Simulation summary

r2SCAN + spin-orbit coupling predicts that positive charge carriers (holes) in BaSiO3 (R-3m) has a thermopower at 600 K for a doping level of 1e+18 cm⁻³ of 682 μV/K, a thermopower at 600 K for a doping level of 1e+19 cm⁻³ of 484 μV/K, a thermopower at 600 K for a doping level of 1e+20 cm⁻³ of 289 μV/K and a thermopower at 600 K for a doping level of 1e+21 cm⁻³ of 119 μV/K.

HSE06 + spin-orbit coupling gives electrons in Ag2Bi2O2SeS (P4mm) a thermopower at room temperature for a doping level of 1e+18 cm⁻³ of -320 μV/K, a thermopower at room temperature for a doping level of 1e+19 cm⁻³ of -143 μV/K and a thermopower at room temperature for a doping level of 1e+20 cm⁻³ of -54 μV/K.